Within transition-state theory on r²SCAN+rVV10, the reaction N-H* + Hf(NO3)4 → N-Hf(NO3)3* + HNO3 at a full inhibitor layer of acetylacetone (enol) (bound by Hacac + NH2* → C5H7O2* + NH3; 3.4 per nm²), less one molecule per cell, on amorphous Si3N4 with surface densities of 4.3 NH2 and 4.3 NH per nm² (cell footprint 1.16 nm², gas pressure set to 10 Pa) (remark: not checked against measurements; from a constrained structure, not a true saddle; its edge-sharing tetrahedra may be unusually reactive; one patch of a glass that a learned potential made; the slab has a lower form; the true top may be higher; with estimated vibrations) is found to have a base-10 logarithm of the per-site net rate in s⁻¹ at 150 °C, assuming no competing reactions of -18.6, a base-10 logarithm of the per-site net rate in s⁻¹ at 250 °C, assuming no competing reactions of -13.3 and a base-10 logarithm of the per-site net rate in s⁻¹ at 350 °C, assuming no competing reactions of -11.7. The reaction Hf(NMe2)4 → Hf(NMe2)3* + NMe2* (Hf(NMe2)4 = tetrakis(dimethylamido)hafnium) at a full inhibitor layer of iodoethane (bound by EtI → C2H4* + I* + ½ H2; 2.7 per nm²), less one molecule per cell, on bare W(110) surface (cell footprint 1.48 nm², gas pressure set to 10 Pa) was studied in transition-state theory on r²SCAN+rVV10 (remark: not checked against measurements; from a constrained structure, not a true saddle; the inhibitors move aside, over an unknown barrier; the product can fall back, so it assumes a further step that takes 1 s; the reference layer relaxed to a lower form; with estimated vibrations), where its base-10 logarithm of the per-site net rate in s⁻¹ at 150 °C, assuming no competing reactions equals -11.6, its base-10 logarithm of the per-site net rate in s⁻¹ at 250 °C, assuming no competing reactions equals -13.1 and its base-10 logarithm of the per-site net rate in s⁻¹ at 350 °C, assuming no competing reactions equals -14.2. Within transition-state theory on optB88-vdW//r²SCAN+rVV10, the reaction [C2H5S]* + Hf(NMe2)4 → NMe2* + [C2H5S]Hf(NMe2)3 (Hf(NMe2)4 = tetrakis(dimethylamido)hafnium) at a full inhibitor layer of ethanethiol (bound by EtSH → C2H5S* + ½ H2; 6.3 per nm²) on bare Ru(0001) surface (cell footprint 1.57 nm², gas pressure set to 10 Pa) (remark: not checked against measurements; an inhibitor lifts off the surface, over an unknown barrier; from a constrained structure, not a true saddle; the final products' energy is unknown; with estimated vibrations) is found to have a base-10 logarithm of the per-site net rate in s⁻¹ at 150 °C, assuming no competing reactions of -50.5, a base-10 logarithm of the per-site net rate in s⁻¹ at 250 °C, assuming no competing reactions of -42.1 and a base-10 logarithm of the per-site net rate in s⁻¹ at 350 °C, assuming no competing reactions of -36.4. The reaction B2H6 → B2H5* + H* on bare Ge(100), with buckled dimers (p(2×2)) (1.28 nm² cell, gas at 10 Pa) was studied in transition-state theory on rev-vdW-DF2//r²SCAN+rVV10 (remark: this method missed its lab check on sticking probabilities; a lower path may exist; other bonds change too; the product can fall back, so it assumes a further step that takes 1 s), where its base-10 logarithm of the per-site net rate in s⁻¹ at 150 °C, assuming no competing reactions equals -1.7, its base-10 logarithm of the per-site net rate in s⁻¹ at 250 °C, assuming no competing reactions equals -2.7, its base-10 logarithm of the per-site net rate in s⁻¹ at 350 °C, assuming no competing reactions equals -4.1 and its base-10 logarithm of the per-site net rate in s⁻¹ at 450 °C, assuming no competing reactions equals -5.0. Within transition-state theory on rev-vdW-DF2//r²SCAN+rVV10, the reaction [C5H4N]* + Ru(EtCp)2 → EtCp* + [C5H4N]Ru(EtCp)* (Ru(EtCp)2 = bis(ethylcyclopentadienyl)ruthenium) at a full inhibitor layer of pyridine (bound by pyridine → C5H4N* + ½ H2; 4.5 per nm²), less one molecule per cell, on TiN(100) (clean surface) (cell footprint 1.78 nm², gas pressure set to 10 Pa) (remark: not checked against measurements; a structure isn't fully relaxed; from a constrained structure, not a true saddle; its electronic state is in doubt; the final products' energy is unknown; with estimated vibrations) is found to have a base-10 logarithm of the per-site net rate in s⁻¹ at 150 °C, assuming no competing reactions of -66.8, a base-10 logarithm of the per-site net rate in s⁻¹ at 250 °C, assuming no competing reactions of -54.2 and a base-10 logarithm of the per-site net rate in s⁻¹ at 350 °C, assuming no competing reactions of -45.6. The reaction O-H* + MoO2Cl2 → O-MoO2Cl* + HCl at a full inhibitor layer of (dimethylamino)trimethylsilane (bound by SiMe3(NMe2) + H* → SiC3H9* + C2H7N; 2.5 per nm²), less one molecule per cell, on α-cristobalite SiO2(101) with 4.9 Q³ silanols per nm² (cell footprint 1.63 nm², gas pressure set to 10 Pa) was studied in transition-state theory on ωB97M-V//r²SCAN+rVV10 (remark: not checked against measurements; with estimated vibrations), where its base-10 logarithm of the per-site net rate in s⁻¹ at 250 °C, assuming no competing reactions equals -2.7, its base-10 logarithm of the per-site net rate in s⁻¹ at 400 °C, assuming no competing reactions equals -2.4 and its base-10 logarithm of the per-site net rate in s⁻¹ at 550 °C, assuming no competing reactions equals -2.1. The reaction [C6H6N]* + HfCp(NMe2)3 → NMe2* + [C6H6N]Hf(C5H5)(NMe2)2 (HfCp(NMe2)3 = (cyclopentadienyl)tris(dimethylamido)hafnium) at a full inhibitor layer of aniline (bound by aniline + OH* → C6H6N* + H2O; 4.2 per nm²) on amorphous HfO2 with 6.7 OH per nm² (1.19 nm² cell, gas at 10 Pa) was studied in transition-state theory on ωB97M-V//r²SCAN+rVV10 (remark: not checked against measurements; from a constrained structure, not a true saddle; one patch of a glass that a learned potential made; the final products' energy is unknown; with estimated vibrations), where its base-10 logarithm of the per-site net rate in s⁻¹ at 150 °C, assuming no competing reactions equals -39.3, its base-10 logarithm of the per-site net rate in s⁻¹ at 250 °C, assuming no competing reactions equals -33.2 and its base-10 logarithm of the per-site net rate in s⁻¹ at 350 °C, assuming no competing reactions equals -29.0. Within transition-state theory on ωB97M-V//r²SCAN+rVV10, the reaction Si(nPr)(OMe)3 → Si(nPr)(OMe)2* + OMe* (Si(nPr)(OMe)3 = trimethoxy(propyl)silane) on amorphous TiO2 with 4.1 OH per nm² (1.46 nm² cell, gas at 10 Pa) (remark: r2SCAN+rVV10 missed its lab check on sticking probabilities; one patch of a glass that a learned potential made; the product can fall back, so it assumes a further step that takes 1 s) is found to have a base-10 logarithm of the per-site net rate in s⁻¹ at 150 °C, assuming no competing reactions of 0.9, a base-10 logarithm of the per-site net rate in s⁻¹ at 250 °C, assuming no competing reactions of -2.4, a base-10 logarithm of the per-site net rate in s⁻¹ at 350 °C, assuming no competing reactions of -4.7 and a base-10 logarithm of the per-site net rate in s⁻¹ at 450 °C, assuming no competing reactions of -6.3. Within transition-state theory on r²SCAN+rVV10, the reaction O-H* + MoCl5 → O-MoCl4* + HCl on Cu2O(100) with 5.6 bridging OH/nm² (model of native copper oxide) (cell footprint 1.43 nm², gas pressure set to 10 Pa) (remark: this method missed its lab check on sticking probabilities; a lower path may exist; an electron probably moves on adsorption; includes a rearrangement of the surface) is found to have a base-10 logarithm of the per-site net rate in s⁻¹ at 150 °C, assuming no competing reactions of 4.2, a base-10 logarithm of the per-site net rate in s⁻¹ at 250 °C, assuming no competing reactions of 4.1, a base-10 logarithm of the per-site net rate in s⁻¹ at 350 °C, assuming no competing reactions of 4.1 and a base-10 logarithm of the per-site net rate in s⁻¹ at 450 °C, assuming no competing reactions of 4.1. Within transition-state theory on optB88-vdW//r²SCAN+rVV10, the reaction [C4H9O3P]H* + Hf(NMe2)4 → [C4H9O3P]Hf(NMe2)3* + HNMe2 (Hf(NMe2)4 = tetrakis(dimethylamido)hafnium) at a full inhibitor layer of butylphosphonic acid (bound by BuPO3H2 + OH* → PC4H10O3* + H2O; 4.7 per nm²), less one molecule per cell, on a-Ta2O5 (4.7 OH/nm²) (cell footprint 1.27 nm², gas pressure set to 10 Pa) (remark: not checked against measurements; one patch of a glass that a learned potential made; the reference layer relaxed to a lower form; the slab has a lower form; with estimated vibrations) is found to have a base-10 logarithm of the per-site net rate in s⁻¹ at 150 °C, assuming no competing reactions of 4.1, a base-10 logarithm of the per-site net rate in s⁻¹ at 250 °C, assuming no competing reactions of 4.1 and a base-10 logarithm of the per-site net rate in s⁻¹ at 350 °C, assuming no competing reactions of 4.0. Within transition-state theory on r²SCAN+rVV10, the reaction Ru(EtCp)2 → C14H17Ru* + H* (by C-H scission; Ru(EtCp)2 = bis(ethylcyclopentadienyl)ruthenium) at a full inhibitor layer of trichloro(propyl)silane (bound by Si(nPr)Cl3 → SiC3H7Cl2* + Cl*; 2.0 per nm²) on bare Cu(111) surface (cell footprint 1.48 nm², gas pressure set to 10 Pa) (remark: not checked against measurements; an unconfirmed saddle; assumes that the H is carried off; the inhibitors move aside, over an unknown barrier; with estimated vibrations) is found to have a base-10 logarithm of the per-site net rate in s⁻¹ at 150 °C, assuming no competing reactions of -6.5, a base-10 logarithm of the per-site net rate in s⁻¹ at 250 °C, assuming no competing reactions of -5.4 and a base-10 logarithm of the per-site net rate in s⁻¹ at 350 °C, assuming no competing reactions of -4.6. Within transition-state theory on optB88-vdW//r²SCAN+rVV10, the reaction HfCp2Cl2 → Hf(C5H5)2Cl* + Cl* (opening one of the surface's Si-Si bonds; HfCp2Cl2 = dichlorobis(cyclopentadienyl)hafnium) on Si(100)-(2×1), with one H on each dimer atom (1.18 nm² cell, gas at 10 Pa) (remark: r2SCAN+rVV10 missed its lab check on sticking probabilities; a lower path may exist; the product can fall back, so it assumes a further step that takes 1 s; the saddle may be that of another motion; with estimated vibrations) is found to have a base-10 logarithm of the per-site net rate in s⁻¹ at 150 °C, assuming no competing reactions of -19.0, a base-10 logarithm of the per-site net rate in s⁻¹ at 250 °C, assuming no competing reactions of -15.7, a base-10 logarithm of the per-site net rate in s⁻¹ at 350 °C, assuming no competing reactions of -14.6 and a base-10 logarithm of the per-site net rate in s⁻¹ at 450 °C, assuming no competing reactions of -14.6. Within transition-state theory on r²SCAN+rVV10, the reaction MoOCl4 → MoOCl3* + Cl* on bare Mo(110) (1.12 nm² cell, gas at 10 Pa) (remark: this method missed its lab check on sticking probabilities; a lower, reacted state exists; an upper limit; no saddle was found) is found to have a base-10 logarithm of the per-site net rate in s⁻¹ at 150 °C, assuming no competing reactions of 4.2, a base-10 logarithm of the per-site net rate in s⁻¹ at 250 °C, assuming no competing reactions of 4.2, a base-10 logarithm of the per-site net rate in s⁻¹ at 350 °C, assuming no competing reactions of 4.1 and a base-10 logarithm of the per-site net rate in s⁻¹ at 450 °C, assuming no competing reactions of 4.1. Within transition-state theory on rev-vdW-DF2//r²SCAN+rVV10, the reaction O-H* + Hf(NMe2)4 → O-Hf(NMe2)3* + HNMe2 (Hf(NMe2)4 = tetrakis(dimethylamido)hafnium) at a full inhibitor layer of acetylacetone (enol) (bound by Hacac + OH* → C5H7O2* + H2O; 3.0 per nm²) on hydroxylated monoclinic ZrO2(-111), with 4.5 bridging OH per nm² (1.33 nm² cell, gas at 10 Pa) (remark: not checked against measurements; a higher saddle may lie on the way; an unconfirmed saddle; the separated products may be too high; with estimated vibrations) is found to have a base-10 logarithm of the per-site net rate in s⁻¹ at 150 °C, assuming no competing reactions of -38.7, a base-10 logarithm of the per-site net rate in s⁻¹ at 250 °C, assuming no competing reactions of -32.7 and a base-10 logarithm of the per-site net rate in s⁻¹ at 350 °C, assuming no competing reactions of -28.6. The reaction W(CO)6 → W(CO)5* + CO at a full inhibitor layer of (dimethylamino)trimethylsilane (bound by SiMe3(NMe2) + H* → SiC3H9* + C2H7N; 2.7 per nm²), less one molecule per cell, on a-Al2O3 (7.2 OH/nm²) (cell footprint 1.11 nm², gas pressure set to 10 Pa) was studied in transition-state theory on optB88-vdW//r²SCAN+rVV10 (remark: not checked against measurements; one patch of a glass that a learned potential made; the slab has a lower form; with estimated vibrations), where its base-10 logarithm of the per-site net rate in s⁻¹ at 150 °C, assuming no competing reactions equals -8.8, its base-10 logarithm of the per-site net rate in s⁻¹ at 250 °C, assuming no competing reactions equals -7.4 and its base-10 logarithm of the per-site net rate in s⁻¹ at 350 °C, assuming no competing reactions equals -6.4. The reaction [C2H3O2]* + Ru(EtCp)2 → EtCp* + [C2H3O2]Ru(EtCp) (Ru(EtCp)2 = bis(ethylcyclopentadienyl)ruthenium) at a full inhibitor layer of acetic acid (bound by AcOH + OH* → C2H3O2* + H2O; 3.4 per nm²) on amorphous WO3 with 4.1 OH/nm² (model of the native oxide on W) (cell footprint 1.46 nm², gas pressure set to 10 Pa) was studied in transition-state theory on r²SCAN+rVV10 (remark: not checked against measurements; from a constrained structure, not a true saddle; one patch of a glass that a learned potential made; with estimated vibrations), where its base-10 logarithm of the per-site net rate in s⁻¹ at 150 °C, assuming no competing reactions equals -34.7, its base-10 logarithm of the per-site net rate in s⁻¹ at 250 °C, assuming no competing reactions equals -27.4 and its base-10 logarithm of the per-site net rate in s⁻¹ at 350 °C, assuming no competing reactions equals -22.5.